Calculated properties

1. Nb2WVO8 [Cmmm]: r²SCAN+rVV10 (remark: not the ground state; doubtful: the result may have an error that comes from the set-up or the analysis) largest local spin magnetic moment μ_spin 1.743 Bohr magnetons
2. trigonal RbCoO₆Cl [#149]: TM largest local spin magnetic moment μ_spin 0.572 Bohr magnetons
3. trigonal KMnBiCl₆ [#149], AFM, alternating (10-10) planes: GGA-PBEsol largest local spin magnetic moment μ_spin 4.406 Bohr magnetons, energy relative to the FM-initialized state -1.64 meV per Mn atom
4. PbCuPt2O6 [Cmmm], on the lattice of PbPdPt2O6: LDA largest local spin magnetic moment μ_spin 0.000 Bohr magnetons
5. rhombohedral BiVCl₆ [#148], +2% uniaxial deformation along [0001], cell otherwise fixed: HSE06 largest local spin magnetic moment μ_spin 1.882 Bohr magnetons
6. tetragonal CoNi₂In [#119]: r²SCAN largest local spin magnetic moment μ_spin 1.749 Bohr magnetons
7. orthorhombic VW₃O₈ [#71]: HSE06 largest local spin magnetic moment μ_spin 1.803 Bohr magnetons
8. monoclinic americium diiodide (AmI₂) [#14]: HSE06 largest local spin magnetic moment μ_spin 6.917 Bohr magnetons
9. trigonal CuAlF₆ [#147], (0001) in-plane biaxial strain of -0.8%: HSE06 (remark: doubtful) largest local spin magnetic moment μ_spin 1.233 Bohr magnetons
10. tetragonal Mn₃Fe₇Pt₂Pd₂ [#99]: GGA-PBEsol (remark: not the ground state; doubtful: the cells may be in different spin or electronic states, so their differences needn't come from the stated change) largest local spin magnetic moment μ_spin 2.997 Bohr magnetons
11. vanadium tribromide (VBr₃), 2D sheet: GGA-PBEsol largest local spin magnetic moment μ_spin 1.790 Bohr magnetons
12. cubic Ba₂UCoS₆ [#225]: N12-SX largest local spin magnetic moment μ_spin 0.695 Bohr magnetons
13. stannite-type CuMn₂InSe₄ [#121]: vdW-DF-C09 largest local spin magnetic moment μ_spin 4.435 Bohr magnetons
14. hexagonal CsGdO₂ [#194]: PBEsol+SOC largest local spin magnetic moment μ_spin 6.729 Bohr magnetons, maximum absolute m_orb over all atomic sites 0.020 Bohr magnetons
15. monoclinic MgVSe₂ [#12]: LDA largest local spin magnetic moment μ_spin 2.883 Bohr magnetons
16. monoclinic KNaUCl₆ [#8]: r²SCAN largest local spin magnetic moment μ_spin 2.035 Bohr magnetons